fcc Ni(110) on top of orthorhombic Pt2Ge3(100) by r2SCAN+rVV10 => ideal work of separation 3.59 J/m^2, smallest cross-interface atomic separation 2.28 Å, contact potential difference Φ(film) − Φ(substrate) -0.285 eV
Pm-3m BaSnO3(100) on P4/nmm LaOBr(001) by r2SCAN+rVV10 => ideal work of separation 0.456 J/m^2, smallest cross-interface atomic separation 2.89 Å, dipole potential step across the interface 1.15 eV
Fm-3m BaO(100) on I41/amd In2S3(001) by r2SCAN+rVV10 => ideal work of separation 0.868 J/m^2, smallest cross-interface atomic separation 2.21 Å, dipole potential step across the interface -3.78 eV
tetragonal SnO2(100) on top of double perovskite Ca3WO6(10-1) by r2SCAN+rVV10 => ideal work of separation 2.42 J/m^2, smallest cross-interface atomic separation 1.99 Å, dipole potential step across the interface 2.43 eV
tetragonal CdSnAs2(110) on top of chalcopyrite AgGaTe2(110) by r2SCAN+rVV10 => ideal work of separation 1.07 J/m^2, smallest cross-interface atomic separation 2.42 Å, dipole potential step across the interface -0.0423 eV
orthorhombic Nb2B3(010) on top of cubic ZnS(110) by r2SCAN+rVV10 (remark: this method failed a lab check: work of separation) => ideal work of separation 2.20 J/m^2
fcc Cu(111) on top of cubic PrB6(111) by r2SCAN+rVV10 => ideal work of separation 2.21 J/m^2, smallest cross-interface atomic separation 2.05 Å, contact potential difference Φ(film) − Φ(substrate) 0.860 eV
P63/mmc Zr(0001) on Pm-3m ScPt3(111) by r2SCAN+rVV10 => ideal work of separation 4.70 J/m^2, smallest cross-interface atomic separation 2.77 Å, contact potential difference Φ(film) − Φ(substrate) -0.547 eV